DFT results

monoclinic zirconia (space group P21/c, #14), point defect Pd_Zr, charge 0, atom: Pd with 6 O at 1.96 to 2.15 Å, part of the defect by PBEsol ΔSCF on r2SCAN geometries (remark: such values missed their lab check, which had only other elements; less sure, as charge may have moved towards the hole) -> Pd 3d BE shift referenced to the palladium-on-zirconium defect with charge -2 2.85 eV